r²SCAN with half a core hole predicts that an O atom (of a hydroxyl; neighbours Ga at 1.89 Å (which has 4 O), Ga at 1.89 Å (4 O); H at 1.048 Å; 1.05 Å from the defect) at interstitial H (charge +1; as a hydroxyl; nearest metals Ga at 2.2 Å, Ga at 2.3 Å, Ga at 2.6 Å, Ga at 2.8 Å and Ga at 3.4 Å) in amorphous ternary oxide containing gallium and zinc in a mole ratio of 2 to 1 (remark: such values missed their lab check; a learned potential made the glass) has an O K-edge XAS onset shift vs. the same atom in the defect-free structure of 1.31 eV and an O K-edge XANES centroid shift (same atom, with defect minus without) of 1.28 eV. PBEsol on r²SCAN geometries predicts that Os diffusing by the vacancy mechanism in IrSi in Pnma (on Ir's site, paired with a vacancy of Ir, axes b < a < c) (remark: not checked against measurements; an upper bound; activation energies built on it missed their lab check) has an E_m along [010] of 3.13 eV, an upper bound on the 3D migration barrier of 3.17 eV and a highest transition-state energy among the impurity hops, referenced to the ground-state impurity–vacancy complex of 3.13 eV. r²SCAN on HSE06 geometries predicts that Al on Si's site next to Au on Si's site in diamond cubic Si in Fd-3m (charge 0, spin 1, about C3v symmetry, nucleus: Si with 4 Si at 2.35 to 2.36 Å, 7.73 Å from the atom with the most spin, mean of 6 alike) (remark: the ground state is unsure; the isotropic part lacks core polarization) has an A_iso(²⁹Si) of -3.55 MHz and an anisotropic ²⁹Si hyperfine constant b (A∥ = a + 2b) of -1.00 MHz. RPBE gives the Zn(Ta)–Va(Ta) pair in Ta in Im-3m (in the lowest form on its migration path) (remark: a rival form or path lies close; the same calculation in PBEsol missed its lab check) a lowest principal value of the force dipole tensor (positive when it dilates the crystal) of -13.9 eV, a median of the three elastic dipole tensor eigenvalues (positive when the crystal tends to expand) of -13.9 eV and a largest principal value of the elastic dipole tensor (positive for lattice expansion) of -13.0 eV. HISS gives Hg(Sn) in rutile SnO2 in P4_2/mnm (net spin 1 μB at charge -1 and 0 μB at charge -2) (remark: such values missed their lab check) a free-to-bound emission linewidth at 0 K (hole capture in charge state -2) of 0.46 eV. RPBE//r²SCAN+rVV10 predicts that the reaction Y-O-H* + Ti(OMe)4 → Y-O-Ti(OMe)3* + MeOH (next cycle's ligand exchange; following O-H* + YCp3 → O-Y(C5H5)2* + CpH and then O-Y(C5H5)2* + H2O → O-Y(C5H5)(OH)* + CpH and then O-Y(C5H5)(OH)* + H2O → O-Y(OH)2* + CpH; the grafted Y is bonded to three O and one OH of the surface) on (101) face of α-cristobalite (SiO2) bearing 4.9 single silanols (≡Si–OH) per square nanometre (1.63 nm² cell) (remark: r2SCAN+rVV10 missed its lab check on barriers; a surface group had already gained or lost an atom, unlike in the equation; the reference surface relaxed to a lower form; the starting fragment isn't quite the equation's) has an E(TS) − E(adsorbed reactants) of 0.68 eV, a saddle-point energy relative to the reactant asymptote of 0.21 eV, a back-reaction barrier from the surface-bound products of 0.38 eV and an overall barrier E_b (biggest climb from any state to a downstream state, up to and including desorption) of 0.68 eV. r²SCAN predicts that an O vacancy holding one H (charge 0; as H on metal; the missing O was bonded to 2 In and 2 Ga; nearest metals Ga at 2.0 Å, In at 2.1 Å, Ga at 2.2 Å, In at 2.2 Å and Zn at 3.4 Å) in amorphous InGaZnO_x (In/Ga/Zn molar ratio 2/3/1) (remark: not checked against measurements; a learned potential made the glass; it may ionize in a larger cell; this form is never the stable one in HSE06) has a square root of the second central moment of the full EPR spectrum due to In, Ga and H hyperfine interactions of 396.9 mT, a standard deviation σ of the entire In, Ga and H hyperfine pattern in ESR after removing the nucleus with the largest contribution of 89.9 mT and a PR_spin (fraction of cell, ≈170 atoms) of 0.051. HSE06 ΔSCF on r²SCAN+rVV10 geometries predicts that a surface Hf atom (bonded to 6 O, and to N of the adsorbate; 1.5 Å below the adsorbate-free surface's top heavy atom; one of 2 alike) beside intact adsorbed Sn(NMe2)4 on hydroxylated (-111) surface of monoclinic HfO2 with 2.3 terminal and 2.3 bridging OH groups per nm² (coverage 0.76 per nm²) (remark: its lab check passed, but had no case like this; its calibration, in a metal, may not carry over; at best metastable, as a reacted form is lower; less sure for a transition metal in a compound) has a Hf 4f7/2 binding energy (referenced to the vacuum level of the adsorbate-free surface, calibrated to one measured line) of 21.30 eV. r²SCAN-D4/SMD//B3LYP-D4 predicts that HF-induced Si–Si bond breaking in the water-solvated silicon model cluster SiH3-SiH3 (2 further explicit waters, etchant at 1 mol/L, associative path) (remark: this method missed its lab check; the change with temperature is unreliable) has a log10(k_Eyring/s⁻¹) per bond at 80 °C with 1 mol/L etchant of -4.6. PBEsol on HSE06 geometries predicts that the Ga(Al)–Ti(Al) pair in 2H-AlN (charge 0, spin 1/2, about C1 symmetry, nucleus: Ti with 4 N at 1.96 to 2.05 Å, part of the defect and with the most spin) (remark: not checked against measurements) has a C_Q(⁴⁷Ti) of -30.7 MHz. r²SCAN predicts that cleavage through a sheet of interstitial H in the (110) plane of InP in F-43m (2.03 H per nm² or 1 per 2 primitive cells of the plane, neutral cell, cut between atomic planes 2.09 Å apart, with In and P outermost on both sides, with H in the crystal before cleaving) has a Bader charge on H of -0.42 e, a minimum H-P distance of 1.453 Å, a H magnetic moment of 0.06 μB and a length increase ΔL perpendicular to the sheet of 0.12 Å. r²SCAN ΔSCF on r²SCAN+rVV10 geometries gives an N atom (bonded to C and N, and to Co of the surface) of intact adsorbed 1,2,4-triazole on adsorbate-free Co (0001) facet (coverage 1.19 per nm²) (remark: not checked against measurements) a core-level N 1s binding-energy shift (relative to N bonded to C and N in gaseous triazole, after adding the adsorbate-free surface's work function) of -0.62 eV, an initial-state part of the N 1s shift (relative to N bonded to C and N in gaseous triazole, after adding the adsorbate-free surface's work function) of 2.32 eV and a final-state (screening) part of the N 1s shift (relative to N bonded to C and N in gaseous triazole, after adding the adsorbate-free surface's work function) of -2.94 eV. LAK ΔSCF on r²SCAN geometries predicts that the metal atom (of those within 4 Å) whose 1s level changes most at interstitial H (charge +1) in amorphous ternary oxide containing indium and gallium in a mole ratio of 3 to 1 (remark: not checked against measurements; a learned potential made the glass; some sites aren't minima in HSE06; some sites include a lasting rearrangement of the glass) has a 1σ spread of the Ga 2p core-level binding-energy shift over 8 sites where that atom is Ga of 0.23 eV. r²SCAN predicts that an O atom (bonded to 3 In and 1 Zn; 2.62 Å from the defect) at interstitial H (charge -1; as H on metal; nearest metals Zn at 1.6 Å, Zn at 1.9 Å, In at 2.0 Å, Zn at 2.2 Å and In at 3.4 Å) in amorphous InGaZnO_x (In/Ga/Zn molar ratio 5/1/6) (remark: such values missed their lab check; a learned potential made the glass; usually not the lowest form at this charge) has an electric quadrupole coupling constant C_Q of the O-17 nucleus of 3.09 MHz and an EFG asymmetry parameter η of 0.15. r²SCAN gives interstitial oxygen near the interfaces of a Hf0.5Zr0.5O2/SiO2 bilayer dielectric on Si(001) (0.6 Å into the Si from interface 1, the upper (001) face of Si against SiO2, bonded to 2 Si at charge 0) (remark: one site in one model; shallow levels aren't counted; the defect moves or rebonds away from this site) a stable defect charge state q from VBM to CBM of Si of 0.00 e. ωB97M-V//r²SCAN+rVV10 predicts that the reaction Ga(CH3)3(g) → Ga(CH3)2* + CH3* (dissociative adsorption; Ga(CH3)2 goes to the N atom and CH3 to the Ga atom) at two bonded surface atoms (bare Ga and bare N) on adsorbate-free GaN(10-10) at an in-plane lattice strain of +1.5% (1.35 nm² cell) (remark: not checked against measurements) has a ΔE_ads before reaction (negative if bound) of -1.69 eV and an energy of the product relative to the separated reactants of -2.59 eV. r²SCAN predicts that a Zn atom (bonded to 4 O; 3.95 Å from the defect) at an O vacancy holding two H (charge +2; as one H on metal and a hydroxyl; the missing O was bonded to 2 In and 2 Zn; nearest metals Zn at 2.2 Å, In at 2.2 Å, Zn at 2.3 Å, In at 2.6 Å and In at 2.9 Å) in amorphous ternary oxide containing indium and zinc in a mole ratio of 2 to 1 (remark: not checked against measurements; a learned potential made the glass; includes a lasting rearrangement of the glass; without the cell's charged background, about 0.2 eV higher per unit of positive charge; with the core hole its sign may differ) has a Zn 1s XPS binding energy shift (initial-state approximation) referenced to the mean of all Zn sites in the defect-free film of -0.32 eV and an initial-state zinc 1s core-electron binding energy minus that of the same atom without the defect of -0.11 eV. r²SCAN predicts that vacancy-compensated Sr-doped Hf0.5Zr0.5O2 (monoclinic, P21/c) with 3.12% Sr on cation sites and 1.56% vacancies on O sites (clamped to the polar phase's (001) plane at +2% biaxial strain, in its own lowest orientation, one quasi-random Zr16Hf15SrO63 cell) (remark: not checked against measurements) has a total energy relative to the ferroelectric orthorhombic (Pca2_1) film of -71.2 meV per formula unit. PBEsol on r²SCAN geometries gives K diffusing by the vacancy mechanism in Ni2Al3 in P-3m1 (on Al's site, paired with a vacancy of Al) (remark: the same calculation in r2SCAN missed its lab check; an upper bound) an extrinsic diffusion activation energy (fixed vacancy concentration) of -0.05 eV. PBEsol on r²SCAN geometries gives Pd diffusing by the vacancy mechanism in Ta2AlC in P6_3/mmc (on Al's site, paired with a vacancy of Al) (remark: the same calculation in r2SCAN missed its lab check; diffusion in real samples may be far faster) a Q with thermal equilibrium vacancies (relative to bulk Al) of 3.87 eV. HSE06 gives Sr on Hf's site next to a vacancy of O in HfZrO4 in Pc (polar orthorhombic phase, Hf and Zr in alternate (001) planes, charge +1, spin 1/2, on the O site with 2 Hf and 1 Zr at a mean 2.11 Å, about C1 symmetry, nucleus: O with 2 Zr at 2.07 to 2.09 Å, 1 O at 2.20 Å, 1 Sr at 2.65 Å and 1 Hf at 2.83 Å, with the most spin) (remark: this charge is never the stable one) a p-orbital spin population in the atom's PAW sphere of 0.412 electrons. transition-state theory on rev-vdW-DF2//r²SCAN+rVV10 predicts that the reaction NH2* + H2O → OH* + NH3 (surface group's replacement) on amorphous Si2N2O with 1.7 NH2, 3.4 OH and 3.4 NH per nm² (1.18 nm² cell) (remark: not checked against measurements; its edge-sharing tetrahedra may be unusually reactive; one patch of a glass that a learned potential made) has a log10 of the rate constant (s⁻¹) for reaction from the adsorbed state at 300 °C of 3.4 and a log10 of the rate constant (s⁻¹) for reaction from the adsorbed state at 400 °C of 4.7. LAK on r²SCAN geometries gives an In atom (bonded to 5 O; 2.51 Å from the defect) at interstitial H (charge +1; as a hydroxyl; nearest metals In at 2.3 Å, In at 2.5 Å, In at 2.6 Å, Zn at 2.7 Å and In at 2.8 Å) in amorphous InGaZnO_x (In/Ga/Zn molar ratio 3/2/1) (remark: such values missed their lab check, which had only other elements; a learned potential made the glass) a ¹¹⁵In quadrupole coupling C_Q (eQV_zz/h) of -124 MHz. rev-vdW-DF2 gives the band of the rock of CH3 bonded to C (mixed with the symmetric N-C stretch of CH bonded to two C and N; the 4th highest in wavenumber of 5 such; one mode per cell) at the reacting site after the step SiH3(NiPr2) → SiH3* + NiPr2* on bare (0001)-oriented Ru (1.0 nm² cell) (remark: not checked against measurements; the product may have lower forms) an infrared intensity per cell for polarization perpendicular to the surface of 1.1 km/mol. HSE06 ΔSCF on r²SCAN+rVV10 geometries predicts that an N atom (bonded to 2 H and C, and to Zr of the surface; donating an H bond to O) of intact adsorbed (3-aminopropyl)triethoxysilane on hydroxylated m-ZrO2(-111) at a bridging OH coverage of 4.5 nm⁻² (coverage 0.75 per nm²) (remark: not checked against measurements; a bond of the surface opens) has a core-level N 1s binding-energy shift (relative to N bonded to 2 H and C in gaseous APTES) of -0.45 eV. DD-PBE0 on HSE06 geometries gives the Zn(Ga)–Zn(Ga) pair in beta-Ga2O3 (charge -1, spin 1/2, on the Ga site with 4 O at a mean 1.84 Å and the Ga site with 4 O at a mean 1.84 Å, about Cs symmetry, nucleus: Ga with 6 O at 1.95 to 2.02 Å, 3.46 Å from the atom with the most spin) (remark: the isotropic part lacks core polarization) a Fermi contact term for ⁶⁹Ga of -6.92 MHz and an anisotropic part (A∥ − a_iso)/2 of the ⁶⁹Ga hyperfine interaction of 0.43 MHz. harmonic transition-state theory on RPBE//rev-vdW-DF2 gives the surface reaction Ir(CH2CHCH2)_ads → Ir(CH2CCH2)_ads + H_ads on Ir(111) with 5.8 × 10¹⁴ cm⁻² of preadsorbed N (1.03 nm² cell) (remark: the barrier may be too low, as DFT didn't follow the whole path; DFT didn't follow the whole path) a log10 k_f(200 °C) in s⁻¹ of 0.7, a log10 k_f(300 °C) in s⁻¹ of 3.0, a log10 k_f(400 °C) in s⁻¹ of 4.7 and a log₁₀(k_−1/s⁻¹), reverse step, per site with θ = 1 for each reacting adsorbate, T = 300 °C of 9.5. rev-vdW-DF2 gives the conversion of Ta(CH3O)5(NH)* + H* to Ta(CH3O)4(NH)* + CH3OH* on the N termination of ε-TaN(10-11) (remark: this method missed its lab check; a much lower path may exist; further bonds break past the saddle) an activation energy relative to the separately adsorbed reactants of 2.16 eV. rev-vdW-DF2 on r²SCAN+rVV10 geometries predicts that one Ne atom in amorphous MgAl2O4 (at one cell's bottleneck, in a ring of 2 Al, 2 Mg and 4 O atoms, centred 1.2 Å from the nearest atom of the undisturbed glass, closest contact Ne to Mg 1.93 Å) (remark: not checked against measurements; a learned potential made the glass; bonds of the glass change) has an activation energy for permeation, from the gas phase to the top of the easiest path through the glass of 2.51 eV and a diffusion barrier (highest point on the lowest-barrier path through the glass, relative to the lowest-energy site) of 2.06 eV. DD-PBE0 on HSE06 geometries predicts that Sc on Hf's site in HfSiO4 in I41/amd (charge 0, spin 1/2, about C1 symmetry, nucleus: O with 1 Si at 1.59 Å, 1 Hf at 2.16 Å and 1 Sc at 2.31 Å, 2.52 Å from the atom with the most spin) (remark: a lower, rearranged state exists) has an isotropic hyperfine interaction with the oxygen-17 nucleus of -6.41 MHz, an axial component of the ¹⁷O hyperfine tensor, (A∥ − A_iso)/2 of -10.2 MHz, a ¹⁷O quadrupolar coupling constant C_Q of 3.41 MHz and a spin density integrated over the atom's Voronoi cell of 0.057 electrons. r²SCAN-D4/SMD//B3LYP-D4 predicts that the aqueous cleavage of the Si-H bond of SiH(SiH3)(OH)-H (a cluster model of silicon) by F⁻ (3 further explicit waters, etchant at 1 mol/L, associative path) (remark: this method missed its lab check; the change with temperature is unreliable) has a log10(k_Eyring/s⁻¹) per bond at 80 °C with 1 mol/L etchant of 2.1. r²SCAN+rVV10 gives a single Fe adatom at a close-packed step of Nb(110) (remark: this method missed its lab check on metal adatoms; the adatom is metastable, as it's lower once it enters or rearranges the surface; the slab's magnetism may be an artefact) an E_ads at the step foot (vs. free atom, negative = bound) of -4.526 eV.